DFT results

orthorhombic BaTiO3 (Pmm2, no. 25), oxygen-site nitrogen (N_O) (site 2 of 3), +0.8% (100) epitaxial strain, dopant fraction 1/24
functional: LDA+U
total spin magnetic moment of the cell: 1 μB
largest atomic spin magnetic moment: 0.672 μB

beta-Sn3N4 (0001) surface, 3.4 Å thick film
functional: PBE+D3(BJ)
remark: doubtful: it includes the strain energy of another functional's geometry
γ_surf: 1.03 J m-2

trigonal GaAl2Sb2As (P3m1, no. 156), antimony-site tellurium (Te_Sb) (next to 1 Al and 3 Ga), on 1 of 8 sublattice sites
functional: LAK
remark: doubtful: the cell isn't fully relaxed
calculated maximum gap around the Fermi energy: 0.657 eV
calculated HOMO-LUMO gap: 0.000 eV

monoclinic Sc6InN7 (C2/m, no. 12), neutral scandium monovacancy (V_Sc) (site 1 of 3), 28-atom supercell, elemental reference states
functional: LDA
remark: doubtful: it includes the strain energy of another functional's geometry
formation energy E_f: 10.15 eV

monoclinic TaNbO5 (010) surface (P2_1/m, no. 11), 3.8 Å thick film
functional: PBEsol
γ_surf: 0.60 J m-2

orthorhombic Cd2SnO4 (010) surface, 5.0 Å thick film
functional: PBEsol
electron affinity (EA): 4.77 eV

tetragonal gamma-LiAlO2 (001) surface, 9.4 Å thick film
functional: HSE06@PBE
calculated direct band gap: 5.519 eV

AgCuBr2 (R3m), (11-20) surface, 8.4 Å film
functional: PBE
E_vac − E_VBM: 5.21 eV

trigonal Ge2SiC (11-20) surface (P3m1, no. 156), 7.1 Å thick film
functional: PBEsol
electron affinity (EA): 4.31 eV

trigonal CaV2As2 (P-3m1, no. 164)
functional: PBEsol
density of states within about 0.2 eV of the Fermi energy: 0.477 states/eV per atom

orthorhombic In2Te5 (Cmc2_1, no. 36)
functional: PET-MAD-S 1.6+D3(BJ) (machine-learned potential)
lowest zone-center optical phonon frequency (negative if imaginary): 16.33 1/cm

BNbO4 (I41/amd)
functional: PBEsol
lattice parameter a: 6.225 Å
c: 5.471 Å
ρ: 5.255 g/cm^3
mean NN distance: 1.564 Å
mean interatomic distance between niobium and its 8 nearest neighbouring atoms: 2.068 Å
observed: a = 6.214, c = 5.476 Å (zircon type), density 5.27 g/cm³ (zircon type, X-ray density)

rhombohedral LuTlAsCl (R3m, no. 160)
functional: LDA
remark: doubtful: it includes the strain energy of another functional's geometry
enthalpy of formation: -1.19 eV/atom

MoSSe (C2/m), sheet, 2 layers
functional: BLYP
electron affinity (EA): 3.71 eV

beta-Si3N4 (P63/m), C substituting for N (site 2 of 2), 1 in 24
functional: PBE+D3(BJ)
total spin magnetic moment of the cell: 1 μB
largest atomic spin magnetic moment: 0.384 μB

orthorhombic PAsO4 (Pnma, no. 62), two-dimensional crystal, 1 ML
functional: r2SCAN+D3(BJ)
remark: doubtful
electron effective mass m*: 1.65 m_0

trigonal TiWC (11-20) surface (P3m1, no. 156), 4.5 Å thick film
functional: PBEsol
density of states within about 0.2 eV of the Fermi energy: 0.776 states/eV per atom

VTiO4 (Cmmm), (100) surface, 6.5 Å film
functional: LDA
remark: doubtful: it includes the strain energy of another functional's geometry
γ_surf: 0.66 J m-2

rhombohedral InGaO3 (R32, no. 155), neutral indium-on-gallium antisite (In_Ga), 40-atom supercell, elemental reference states
functional: PET-OMat-S (machine-learned potential)
formation energy E_f: 0.65 eV

ZrSiC2 (P63mc), (10-10) surface, 8.5 Å film
functional: HSE06@PBE
electron affinity (EA): 2.67 eV

monoclinic In2O3 (P2_1/m, no. 11)
functional: r2SCAN
mean interatomic distance between indium and its 6 nearest neighbouring atoms: 2.235 Å

orthorhombic ordered Sn0.5Ge0.5O2 (Cmmm, no. 65), tin-site vanadium, on 1 of 4 sublattice sites
functional: PBEsol
remark: doubtful
ΔE_sub: -1.70 eV

Ta2C, thin (10-10)-oriented layer, with a thickness of about 8 Å
functional: PBE
workfunction: 3.71 eV

trigonal TaSiC2 (11-20) surface (P3m1, no. 156), 4.8 Å thick film
functional: PBEsol
γ_surf: 2.14 J m-2

GeCrTe3, chromium-site aluminum (Al_Cr) in a sheet, 25% Al-doped
functional: PBE
total spin magnetic moment of the cell: 9 μB
largest atomic spin magnetic moment: 3.297 μB

monoclinic Nb2W2Mo (C2/m, no. 12)
functional: SevenNet-l3i5 (machine-learned potential)
V/N: 16.9 Å³ per atom

trigonal WTaSe2Te2 (P3m1, no. 156), selenium-site antimony (Sb_Se) (next to 3 W), on 1 of 8 sublattice sites
functional: rev-vdW-DF2
ΔE_sub: 1.71 eV

monoclinic In3Sn (Cm, no. 8)
functional: PET-OMat-S (machine-learned potential)
enthalpy of formation: 0.05 eV/atom

trigonal HfSn3S7Se (P3m1, no. 156), neutral selenium-on-sulfur antisite (Se_S) (site 4 of 7), 36-atom supercell, elemental reference states
functional: PBE+D3(BJ)
formation energy E_f: 0.28 eV

hexagonal ZrN (P6_3/mmc, no. 194)
functional: MACE-MPA-0 (machine-learned potential)
G_VRH: 137.0 GPa
Hill Young's modulus E_H: 342.1 GPa
elastic stiffness coefficient c11: 428.7 GPa
elastic stiffness coefficient c12: 112.2 GPa
elastic stiffness coefficient c13: 121.4 GPa
elastic stiffness coefficient c33: 474.0 GPa
observed: ZrN (NaCl type, Fm-3m): shear modulus 159 GPa; ZrN (fcc, Fm-3m): Young's modulus 510 GPa

hexagonal Zr10Al3Sb3 (P-62m, no. 189), aluminum-site gallium (Ga_Al), on 1 of 6 sublattice sites
functional: MACE-MPA-0 (machine-learned potential)
ΔE_sub: -0.39 eV

face-centered cubic Th (110) surface, 7.0 Å thick film
functional: r2SCAN
remark: doubtful
density of states within about 0.2 eV of the Fermi energy: 1.474 states/eV per atom